Simulation summary

Task: estimate the r2SCAN result for γ-BLiO2.
Answer: occupation n_2p per B atom 1.1, barycentre of the filled part of the B 2p band referenced to the valence band edge Ev -5.25 eV, occupation n_2p per O atom 5.0 and barycentre of the filled part of the O 2p band referenced to the valence band edge Ev -2.68 eV

Task: estimate the r2SCAN+rVV10 result for C5H13ClN2O2S [P2_1/m].
Answer: electric field gradient Vzz at O 12.0 ×10²¹ V/m², ηQ(O) 0.18, magnitude of e²qQ/h at the O site 7.41 MHz, highest zero-field quadrupole resonance frequency of the O nuclei 2.21 MHz, electric field gradient Vzz at S 3.44 ×10²¹ V/m² and ηQ(S) 0.51

Q: What does HSE06 give for Ca3Ce2N6Zr [C2/m]?
A: The calculated band gap is 2.21 eV.

Q: What does r2SCAN give for Mo5Pt4 [I4/mmm] (remark: metallic, and in good metals electrons carry most of the heat)?
A: The Pugh's ductility index (B/G) is 2.51, the longitudinal sound velocity is 5.30 km s⁻¹, the vt is 2.70 km s⁻¹, the mean acoustic wave velocity is 3.03 km s⁻¹, the Debye temperature (ΘD) is 363 K and the κL,min is 0.97 W/(m·K).